We ran rev-vdW-DF2 on NH2 adsorbed on Ru(10-11) and found that its Bader net charge Q$_{ads}$ is -0.31 e, its work function shift on adsorption at 1 adsorbate per 0.93 nm² is -0.46 eV and its wavenumber of the stiffest harmonic adsorbate mode is 3446 cm-1.
When Mo((CH3)3CN)2 adsorbed on Mo(110) is calculated with rev-vdW-DF2 (remark: a ligand is bound by another atom than usual), the Bader net charge Q$_{ads}$ is -1.57 e, the work function shift on adsorption at 1 adsorbate per 1.75 nm² is -1.14 eV and the wavenumber of the stiffest harmonic adsorbate mode is 3001 cm-1.
When TaCl$_5$ on the Si(100)-(2×1):F surface, one F on every dimer atom (0.85 intact molecules per nm²) is calculated with r2SCAN+rVV10, the sum of the net atomic Bader charges over the adsorbate is 0.04 e and the adsorption-induced vacuum level shift is -0.34 eV.
When Mo(NtBu)2(NMe2)2 adsorbed on amorphous HfO2 with 6.7 OH per nm² (0.42 intact molecules per nm²) is calculated with r2SCAN+rVV10 (remark: one small patch, and a learned potential made the glass; at best metastable, as a reacted form is lower in r2SCAN+rVV10), the sum of the net atomic Bader charges over the adsorbate is 0.07 e and the adsorption-induced vacuum level shift is -0.49 eV.
We ran rev-vdW-DF2 on adsorbed N(CH$_3$)$_2$ on Si-terminated NbSi$_2$(10$\bar{1}$2) and found that its Bader net charge Q$_{ads}$ is -0.72 e, its work function shift on adsorption at 1 adsorbate per 1.53 nm² is -0.52 eV and its wavenumber of the stiffest harmonic adsorbate mode is 3022 cm-1.
When CH2F2 adsorbed on fluorinated α-Al2O3(0001), with 15.3 bridging F per nm² (coverage 0.73 per nm², intact) is calculated with r2SCAN+rVV10, the sum of the net atomic Bader charges over the adsorbate is 0.00 e and the adsorption-induced vacuum level shift is -0.16 eV.
We ran r2SCAN+rVV10 on pyrrole adsorbed on amorphous SiO2 with 4.1 OH per nm² (0.69 intact molecules per nm²) (remark: one small patch, and a learned potential made the glass; the surface is metastable, as it has a lower form) and found that its sum of the net atomic Bader charges over the adsorbate is 0.08 e and its adsorption-induced vacuum level shift is 0.16 eV.
We ran r2SCAN+rVV10 on HNEt2 adsorbed on bare Co(0001) (1.19 intact molecules per nm²) and found that its sum of the net atomic Bader charges over the adsorbate is 0.05 e, its work function change upon adsorption is -1.43 eV and its absolute Hirshfeld spin moment of the adsorbate is 0.06 μB.